compound, space group, system, functional, remark, result
alpha-quartz SiO2, P3221, "C on O's site next to P on Si's site, charge +1, C1 symmetry, atom: the defect's P, with 3 O and 1 C as neighbours", r2SCAN meta-GGA, -, highest local vibrational mode (LVM) frequency with only this atom allowed to move 740 cm^-1; middle principal Einstein frequency of the atom with the rest of the lattice held fixed 722 cm^-1; Einstein-oscillator wavenumber ν̃_E for one atom vibrating along its axis of smallest force constant in an otherwise rigid lattice 677 cm^-1
"hydroxylated α-Al2O3(0001), with 15.3 bridging OH per nm²", -, "reaction O-H* + Hf(NEt2)4 → O-Hf(NEt2)3* + HNEt2 (first ligand exchange), 1.37 nm² cell", transition-state theory on ωB97M-V//r2SCAN+rVV10, r2SCAN+rVV10 missed its lab check on barriers; a higher saddle may lie on the way, log10 of the rate constant in s⁻¹ from the adsorbed state at 100 °C 4.2; log10 of the rate constant in s⁻¹ from the adsorbed state at 200 °C 6.0; log10 of the rate constant in s⁻¹ from the adsorbed state at 300 °C 7.2; log10 of the rate constant in s⁻¹ from the adsorbed state at 400 °C 8.0
rutile-phase TiO2 containing 2 Lu in place of Ti and 1 vacant O site per 16 formula units, -, "lowest in energy of the arrangements tried, relaxed to σij = 0, P1 space group, indexed on the ideal rutile cell with a ≤ b", GGA-PBEsol, not checked against measurements; the rutile cell can't hold a distortion that may lower it, lattice parameter a 4.633 Å; lattice constant b 4.652 Å; cell parameter along the c axis 3.016 Å; formula unit volume Vfu 32.47 Å3; largest departure of a unit-cell angle from 90° 2.5 deg
SiGe (F-43m) with Sn on 3.7% of the Ge sites (8.7×10²⁰ cm⁻³), -, "ordered alloy, periodic array of neutral dopants, at the undoped r2SCAN lattice, no spin-orbit coupling", TASK on r2SCAN geometries, not checked against measurements, "M_rms·V_cell for dopant scattering of electrons (q = 1.07 Å⁻¹, states 0.12 eV from Ec) 7 eV Å³"
amorphous 1:1:4 indium-gallium-zinc oxide, -, "In atom (bonded to 5 O; 3.91 Å from the defect) at an O vacancy (charge 0; the missing O was bonded to 1 In, 1 Ga and 1 Zn; nearest metals Ga at 1.4 Å, Zn at 1.5 Å, In at 2.8 Å, Ga at 3.3 Å and Zn at 3.5 Å)", HSE06 on r2SCAN geometries, "such values missed their lab check, which had only other elements; a learned potential made the glass; the sign means little, as η is near 1", QCC C_Q for In-115 -151 MHz
"Si3N4(0001) (β phase, OH: 6.0 nm⁻², NH: 6.0 nm⁻²)", -, "surface O atom (bonded to H and Si; accepting an H bond from N, donating an H bond to N; level with the surface's top heavy atom; one of 9 alike)", PBEsol ΔSCF on r2SCAN+rVV10 geometries, "its lab check passed, but had no case like this; the surface is metastable, as it has a lower form", "O 1s binding energy (referenced to the vacuum level, calibrated to one measured line) 537.80 eV"
tetragonal GeO2, -, "Cu-on-Ge substitution (Cu_Ge), most stable geometry for each charge state", HSE06 hybrid DFT, the supercell may bias an open shell's anisotropy; it may have changed its form; not checked against measurements, "CTL (-1/-2) referenced to the valence band edge, -2% in-plane biaxial strain on (001) 2.753 eV"
gas-phase reaction Ru(EtCp)(dmpd) + Si(OH)(NH2)3 → Ru(OSi(NH2)3)(EtCp) + Hdmpd, -, "second reactant: a molecular model of a silanol on nitride; surface modeled: silicon nitride; Hdmpd: 2,4-dimethyl-1,3-pentadiene, dmpd: 2,4-dimethylpentadienyl", transition-state theory with Eckart tunneling on PBE0-D3(BJ)//ωB97X-D3(BJ), "not checked against measurements; part of the path wasn't followed, so the barrier may be higher", decadic logarithm of the reaction rate constant in cm³ per molecule per second at 100 °C in the high-pressure limit -26.6; decadic logarithm of the reaction rate constant in cm³ per molecule per second at 200 °C in the high-pressure limit -24.5; decadic logarithm of the reaction rate constant in cm³ per molecule per second at 300 °C in the high-pressure limit -23.1; decadic logarithm of the reaction rate constant in cm³ per molecule per second at 400 °C in the high-pressure limit -22.1
bare Mo(110), -, "reaction MoOCl4 → MoOCl3* + Cl* at a full inhibitor layer of butanethiol (bound by BuSH → C4H9S* + ½ H2; 5.9 per nm²), less one molecule per cell,, 1.54 nm² cell, gas at 10 Pa", transition-state theory on rev-vdW-DF2//r2SCAN+rVV10, "not checked against measurements; an unconfirmed saddle; its electronic state is in doubt; the inhibitors move aside, over an unknown barrier; with estimated vibrations", "Arrhenius activation energy for reaction from the adsorbed state (400 °C) 0.12 eV; common logarithm of the forward reaction rate coefficient (per second, from the adsorbed state) at 400 °C 12.3; lg(rf / s⁻¹) per site, reverse reaction excluded, T = 400 °C 4.1"
adsorbate-free Cu(111), -, "Cl atom (bonded to 3 Cu of the surface; one of 3 alike) of reacted PCl3 (split into P (on Cu) and 3 × Cl (on Cu)), coverage 1.14 × 10¹⁴ cm⁻²", RPBE ΔSCF on r2SCAN+rVV10 geometries, not checked against measurements; other products may be lower, Cl 2p3/2 CLS vs. P-bonded Cl in gas-phase PCl3 (WF of the adsorbate-free surface added) -3.37 eV
Si, -, "Zn–N defect pair (Zn_Si–N_Si), charge 0, spin 1/2, about Cs symmetry, nucleus: Si with 4 Si at 2.35 to 2.36 Å, 3.84 Å from the atom with the most spin, mean of 2 alike", HSE06 hybrid DFT, the isotropic part lacks core polarization, ²⁹Si A-tensor principal component of least magnitude -3.25 MHz; median-magnitude eigenvalue of A(²⁹Si) -3.36 MHz; largest-magnitude principal component of A(²⁹Si) -11.2 MHz
free pair of neutral germanium and barium atoms, -, "unrestricted formalism, lowest electronic state obtained", scalar-relativistic r2SCAN, -, number of spin-up minus spin-down electrons with the atoms 2.4 Å apart 2; number of spin-up minus spin-down electrons with the atoms 2.6 Å apart 2
zinc-blende Si0.5Ge0.5, -, "vacancy–Ga defect pair (v_Si–Ga_Si), alloy with ordered site occupancy, spin-only moment 1 μ_B at charge state 0, 0 μ_B at charge state -1", r2SCAN meta-GGA, "the same atoms are lower as another defect; the spin is unsure; may be a broken-symmetry spin state; such barriers missed their lab check, and real ones can be far lower", "Eb (Marcus), hole capture, q = -1 0.12 eV"
freestanding (110)-oriented tetragonal HfO2 (P42/nmc) thin film with a thickness of 6 cation layers, -, "reference cell for hkl: 3.6 × 3.6 × 5.2 Å, adsorbate loading per face: 2 HF per 26 Å²", r2SCAN+rVV10, not checked against measurements; it may have no barrier to the lower form; only metastable, "surface energy (mean of both faces, relative to the crystal and free HF at 0 K) -1.04 J/m²; energy above the monoclinic bulk (space group P21/c), with HF referenced to the free molecule at 0 K -154.1 meV per cation; relative energy (vs. this slab's lowest-energy structure found) 52 meV per cation"
amorphous phase of InGaZnO4 (3 K/ps quench), -, "In atom (with a share of the trapped electrons; neighbours O at 2.07, 2.14, 2.20, 2.28 and 2.43 Å; nearest metal In at 2.85 Å; 1.89 Å from the defect) at an O vacancy holding one H (charge -1; as H on metal; the missing O was bonded to 3 In; nearest metals In at 1.9 Å, In at 1.9 Å, In at 2.0 Å, Zn at 2.9 Å and Ga at 3.5 Å)", r2SCAN ΔSCF, "not checked against measurements; a learned potential made the glass; metals trap two of the electrons, and in HSE06 such forms are almost never as stable as charge +1; includes a lasting rearrangement of the glass; without the cell's charged background, about 0.2 eV higher per unit of positive charge", In 3d core-level binding energy shift relative to the In average in the defect-free film -0.53 eV
the gas-phase reaction POCl3 + HF → POFCl2 + HCl, -, -, transition-state theory on r2SCAN-D4//PBE0-D3(BJ), not checked against measurements; the barrier from the reactants' complex may be much higher, log10 of the reaction frequency per molecule (s⁻¹) in 100 Pa of co-reactant at 200 °C -15.7; log10 of the reaction frequency per molecule (s⁻¹) in 100 Pa of co-reactant at 300 °C -12.4; log10 of the reaction frequency per molecule (s⁻¹) in 100 Pa of co-reactant at 400 °C -10.0
O1 Zn1, -, "P-on-O substitution (P_O), q = -1, defect density 1×10²⁰ cm⁻³, without phonon-carrier scattering", PBEsol (partly with r2SCAN force constants) + T-matrix and Boltzmann transport, the same calculation in r2SCAN missed its lab check on dopants that give free carriers; the defect's scattering is probably a little low; the change in the bonds probably reaches beyond the atoms calculated, in-plane (⊥ c) lattice thermal conductivity at 300 K 30.7 W m-1 K-1; lattice contribution to the thermal conductivity in the c direction at 300 K 34.4 W m-1 K-1
anatase TiO2 supercell of 8 formula units with 1 Al and 1 P substituting for Ti, -, "minimum-energy configuration among those examined, no residual stress, sp. gr. P1, anatase parent-cell axes (a ≤ b), monodomain at constant strain and 0 K", DFT-LDA, the same calculation in r2SCAN+rVV10 missed its lab check, "b-axis large-signal dielectric constant κ for a ±1 MV/cm field swing 35.4; polarisation response to a 1 MV/cm field along b, in the less polarisable sense 3.04 μC cm⁻²; dielectric energy density at 1 MV/cm applied in the less easily polarised sense of the b axis 1.51 J/cm³; ΔPb from 0 to 1 MV/cm (E ∥ b, softer sense) 3.05 μC cm⁻²; stored energy density at 1 MV/cm along the b axis for the softer field polarity 1.52 J/cm³"
the aqueous cleavage of the Hf-N bond of Hf(NH2)3-NHHf(NH2)3 (a cluster model of a nitrogen-rich nitride of Hf) by acid hydrolysis with H3O⁺, -, "3 further explicit waters, etchant at 1 mol/L, hydrolysis", r2SCAN-D4/SMD//B3LYP-D4, "this method missed its lab check; includes the metal's uptake of water; the metal may hold too few waters; forms with a further bridge, which can be much lower, were left out", Gibbs free energy of the reactant complex relative to the separated reactants at 25 °C -485.8 kJ mol⁻¹; activation free energy ΔG‡ for breaking the Hf-N bond at 25 °C (referenced to infinitely separated reactants) -455.2 kJ mol⁻¹; Gibbs free energy of the product complex relative to the separated reactants at 25 °C -470.1 kJ mol⁻¹
solid W(C20H30Si)H2 (C20H30Si has SMILES Cc1c(C)c(C)[c-]([Si](C)(C)[c-]2c(C)c(C)c(C)c2C)c1C), -, 4 formula units per primitive cell of the P-1 molecular crystal, rev-vdW-DF2, this method missed its lab check on differences between like compounds; this functional's sublimation energies depend on the pseudopotentials, "magnitude of the static lattice energy (vibrations neglected) 134.0 kJ mol⁻¹; latent heat of sublimation at 298 K, estimated by subtracting 2RT from the static energy 129.1 kJ mol⁻¹; negative of the intermolecular lattice energy 137.0 kJ mol⁻¹; energy change on relaxing an isolated molecule from its crystal geometry -3.0 kJ mol⁻¹"
gaseous GeMe(CF3), -, name: methyl(trifluoromethyl)germanium, ωB97X-D3(BJ), -, Ge Hirshfeld charge 0.32 e; methyl ligand charge (Hirshfeld) -0.10 e; Hirshfeld charge q(CF₃) -0.22 e
SiI* on Si-terminated t-WSi2(112), -, -, rev-vdW-DF2, this method missed its lab check, formation energy w.r.t. SiH4(g) + HI(g) + H2(g) -1.26 eV
interstitial H near the interface of amorphous HfO2 on amorphous In2O3, -, "0.9 Å into the amorphous HfO2 from interface 2, bonded to 1 O at charge +1, bonded to 2 In at charge -1, Fermi level at the VBM of amorphous In2O3, against H2 molecules", HSE06 hybrid DFT, one site in one model; not converged with the cell's size; not checked against measurements, E_f (q = +1) -3.58 eV
gas-phase dissociation PH2(SMe)⁻ → PH2 + SMe⁻, -, -, ωB97M-V//ωB97X-D3(BJ), not checked against measurements; the ion is at best metastable, energy of dissociation at 0 K 0.73 eV